First-principles data

Q: What does DFT-PBEsol give for the band of the Mo-Cl stretch of Cl bonded to Mo (mixed with the La-O stretch of O bonded to La and Mo; one mode per cell) at the reacting site after the step MoO2Cl2 → MoO2Cl* + Cl* on clean hexagonal La2O3(0001) (computational cell 1.2 nm² in area) (remark: not checked against measurements; the product may have lower forms)?
A: The IR intensity per cell with the field normal to the surface is 0.1 km/mol.

Task: estimate the DFT-PBEsol result for the band of the antisymmetric deformation of CH3 bonded to N (2 modes per cell) at the reacting site after the step NMe2* → NMe* + CH3* (earlier: NMe2 is adsorbed alone) on bare ruthenium (0001) substrate (computational cell 1.0 nm² in area) (remark: not checked against measurements; the product may have lower forms).
Answer: IR intensity per cell with the field normal to the surface 0.0 km/mol

Q: What does DFT-PBEsol give for the band of the C-C stretch of CH2 bonded to C and Si (mixed with the rock of CH3 bonded to C; the higher in wavenumber of 2 such; one mode per cell) at the reacting site after the step O-H* + Si(nPr)Cl3 → O-Si(nPr)Cl2* + HCl on surface-hydroxylated α-Al2O3(0001) with bridge-bonded OH at an areal density of 15.3 nm⁻² (computational cell 1.4 nm² in area) (remark: not checked against measurements; the product may have lower forms)?
A: The IR intensity per cell with the field normal to the surface is 0.7 km/mol.

Task: estimate the r2SCAN+rVV10 result for the band of the symmetric Mo-F stretch of F bonded to three Mo (2 modes per cell) at the reacting site after the step WF5* → WF4* + F* (earlier: WF6 dissociates at its bond to F) on bare molybdenum (110) substrate (computational cell 1.1 nm² in area) (remark: not checked against measurements; other bonds also changed, which the equation doesn't show; the product may have lower forms).
Answer: IR intensity per cell with the field normal to the surface 4.1 km/mol

Task: estimate the rev-vdW-DF2 result for the band of the bend of CH bonded to two C and W (mixed with the C-C stretch of CH bonded to two C and W; bend of CH bonded to two C and two W; the 3rd highest in wavenumber of 7 such; one mode per cell) at the reacting site after the step aniline → NHPh* + H* (aniline dissociates at a bond to H) on bare tungsten (110) substrate (computational cell 1.1 nm² in area) (remark: not checked against measurements; the product may have lower forms).
Answer: IR intensity per cell with the field normal to the surface 0.1 km/mol

Q: What does DFT-PBEsol give for the band of the O-H stretch of hydrogen-bonded OH bonded to Si (one mode per cell) at the reacting site after the step O-Hf(C5H5)(NMe2)(OH)* + H2O → O-Hf(C5H5)(OH)2* + HNMe2 (earlier: HfCp(NMe2)3 binds at O-H and loses NMe2 as HNMe2, then H2O replaces the grafted group's NMe2 with OH, releasing HNMe2) on Q³ α-cristobalite SiO2(101) surface (4.9 SiOH nm⁻²) (computational cell 1.6 nm² in area) (remark: not checked against measurements; the product may have lower forms)?
A: The IR intensity per cell with the field normal to the surface is 230 km/mol.

Task: estimate the r2SCAN+rVV10 result for the band of the bend of OH bonded to Al and In (the higher in wavenumber of 2 such; one mode per cell) at the reacting site after the step O-H* + AlMe3 → O-AlMe2* + CH4 on InGaZnO4 (amorphous, surface OH: 6.9 nm⁻²) (computational cell 1.2 nm² in area) (remark: not checked against measurements; one small patch, and a learned potential made the glass; the product may have lower forms).
Answer: IR intensity per cell with the field normal to the surface 68 km/mol

Task: estimate the r2SCAN+rVV10 result for the band of the antisymmetric Si-C stretch of CH3 bonded to Si (mixed with the rock of CH3 bonded to Si; 2 modes per cell) at the reacting site after the step O-H* + SiMe3(NMe2) → O-SiMe3* + HNMe2 on AlN(10-10), with one OH on each top Al and one H on each top N (0.9 nm² cell) (remark: not checked against measurements; the product may have lower forms).
Answer: IR intensity per cell with the field normal to the surface 0.0 km/mol